DFT results

When the reaction of HF with SiF3–SnH3 (model compound for SiGeSn) that cleaves the Si–Sn linkage in aqueous solution (with 3 extra explicit water molecules and 1 M etchant, via an associative route) is calculated with ωB97M-V/C-PCM//B3LYP-D4 (remark: this method missed its lab check), the Gibbs free energy of association of the separated reactants into the reactant complex at 25 °C is 28.1 kJ/mol, the Gibbs free energy of the first transition state (Si-F bond formation and 2 H transfers) relative to the separated reactants at 25 °C is 43.5 kJ/mol, the free energy of intermediate 1 (adduct) at 25 °C with respect to the separated reactants is 22.6 kJ/mol, the G(TS2) − G(separated reactants) for the Si–Sn bond-breaking step at 25 °C is 66.5 kJ/mol, the free energy of intermediate 2, with the bond cleaved and a new group on the centre, relative to the isolated reactants at 25 °C is 54.7 kJ/mol and the free energy of the third intermediate, with the bond cleaved and a new group attached to the centre, with respect to the isolated reactants at 25 °C is 58.7 kJ/mol.
We ran ωB97M-V/C-PCM//B3LYP-D4 on the combined attack of HF and H3O⁺ on a ScF2(H2O)-OSc(OH)2(H2O) cluster representing Sc2O3 with Sc–O bond rupture in aqueous medium (3 additional explicit water molecules, 1 M preassociated etchant, incoming ligand binds to the metal first) (remark: this method missed its lab check; includes the metal's uptake of water; the metal may hold too few waters; forms with a further bridge, which can be much lower, were left out) and found that its Gibbs free energy of association of the separated reactants into the reactant complex at 25 °C is -172.0 kJ/mol, its G(TS1) − G(separated reactants) for Sc–F formation at 25 °C is -167.8 kJ/mol, its Gibbs free energy of the intermediate (bond intact, new non-water ligand on the metal) relative to the separated reactants at 25 °C is -233.4 kJ/mol, its G(TS2) − G(separated reactants) for the Sc–O bond-breaking step at 25 °C is -181.8 kJ/mol and its ΔG of the product complex vs. separated reactants (25 °C) is -206.9 kJ/mol.
We ran PBE0-D3(BJ)/SMD//B3LYP-D4 on Si–N bond cleavage in the silicon oxynitride cluster model Si(OSiH3)3-NHSiH3 by OH⁻ in aqueous solution (with 3 extra explicit water molecules and 1 M etchant, via an associative route) (remark: this method missed its lab check) and found that its Gibbs free energy of association of the separated reactants into the reactant complex at 25 °C is 32.2 kJ/mol, its G(TS1) − G(separated reactants) for Si–O formation at 25 °C is 48.9 kJ/mol, its free energy of intermediate 1 (adduct) at 25 °C with respect to the separated reactants is 5.0 kJ/mol, its Gibbs free energy change from the isolated reactants to the second transition state (hydrogen transfer) at 25 °C is 40.8 kJ/mol, its G(INT2, adduct) − G(separated reactants) at 25 °C is 30.4 kJ/mol and its ΔG of the product complex vs. separated reactants (25 °C) is -33.9 kJ/mol.
We ran DLPNO-CCSD(T)/CBS//B3LYP-D4 plus ωB97M-V/SMD solvation on aqueous-phase silicon–oxygen bond cleavage by F⁻ in hydrogen silsesquioxane modeled as the SiH2(OSiH3)–OSiH3 cluster (with 3 extra explicit water molecules and 1 M etchant, via an associative route) (remark: this method missed its lab check) and found that its Gibbs free energy of association of the separated reactants into the reactant complex at 25 °C is 48.3 kJ/mol, its relative Gibbs energy of the intermediate adduct (25 °C, separated reactants taken as zero) is 27.6 kJ/mol and its ΔG of the product complex vs. separated reactants (25 °C) is 41.6 kJ/mol.
When the aqueous oxidation of the Si-Si bond of SiH2(OH)-SiH2CH3 (a cluster model of carbon-doped silicon) by HO2⁻ (3 additional explicit water molecules, 1 M etchant, stepwise oxidation) is calculated with DLPNO-CCSD(T)/CBS//B3LYP-D4 plus ωB97M-V/SMD solvation (remark: this method missed its lab check), the Gibbs free energy of association of the separated reactants into the reactant complex at 25 °C is -8.5 kJ/mol, the G(TS1) − G(separated reactants) for Si–O formation at 25 °C is 24.1 kJ/mol, the relative Gibbs energy of the intermediate adduct (25 °C, separated reactants taken as zero) is 5.0 kJ/mol, the Gibbs free energy of TS2 (Si–O formation, Si–Si and O–O cleavage, H transfer) relative to the separated reactants at 25 °C is 20.5 kJ/mol and the ΔG of the product complex vs. separated reactants (25 °C) is -568.5 kJ/mol.
We ran LC-ωPBE-D3(BJ)/SMD//B3LYP-D4 on the oxidation of the Ge–Si bond in the SiGe cluster model GeF3-SiH3 by H2O2 in aqueous solution (3 additional explicit water molecules, 1 M etchant, stepwise oxidation) (remark: this method missed its lab check) and found that its Gibbs free energy of association of the separated reactants into the reactant complex at 25 °C is 28.5 kJ/mol, its G(intermediate) − G(separated reactants) at 25 °C (bond cleaved, no new bond in its place) is -23.2 kJ/mol, its Gibbs energy of the second transition state relative to the separated reactants (Ge-O forms, O-O breaks and H transfer, 25 °C) is 53.2 kJ/mol and its ΔG of the product complex vs. separated reactants (25 °C) is -439.6 kJ/mol.
We ran ωB97M-V/C-PCM//B3LYP-D4 on the reaction in water of the HF2⁻ anion with the silicon nitride model compound Si(OH)3-N(SiH3)2 to break the Si–N bond (with 3 extra explicit water molecules and 1 M etchant, via an associative route) (remark: this method missed its lab check) and found that its Gibbs free energy of association of the separated reactants into the reactant complex at 25 °C is 7.4 kJ/mol, its G(TS1) − G(separated reactants) for Si–F formation at 25 °C is 53.5 kJ/mol, its free energy of intermediate 1 (adduct) at 25 °C with respect to the separated reactants is 22.8 kJ/mol, its Gibbs free energy change from the isolated reactants to the second transition state (hydrogen transfer) at 25 °C is 70.1 kJ/mol, its G(INT2, adduct) − G(separated reactants) at 25 °C is 29.2 kJ/mol and its free energy of the third transition state (Si-N bond breaking) with respect to the isolated reactants at 25 °C is 28.6 kJ/mol.
When the aqueous cleavage of the Si-O bond of Si(CH(CH3)2)(OH)2-OSiH3 (a cluster model of a low-k film or a silane's monolayer) by water (helped by H3PO4) (with 3 extra explicit water molecules and 1 M etchant, via an associative route) is calculated with r2SCAN-D4/SMD//B3LYP-D4 (remark: this method missed its lab check), the Gibbs free energy of association of the separated reactants into the reactant complex at 25 °C is 6.3 kJ/mol, the Gibbs free energy difference ΔG at 25 °C of transition state 1 (Si-O formation accompanied by H transfer) with respect to the sum of the isolated reactants is 91.4 kJ/mol, the relative Gibbs energy of the intermediate adduct (25 °C, separated reactants taken as zero) is 92.4 kJ/mol and the ΔG of the product complex vs. separated reactants (25 °C) is 33.5 kJ/mol.